First-principles data

When a nearest-neighbor V_Ga–Ge_Ga pair in hexagonal GaN (charge -1, spin 1/2, about Cs symmetry, nucleus: Ga with 4 N at 1.95 to 1.96 Å, 2.94 Å from the atom with the most spin) is calculated with r2SCAN on HSE06 geometries, the e²qQ/h for ⁶⁹Ga is 4.38 MHz and the atomic spin population (Voronoi partitioning) is -0.003 electrons.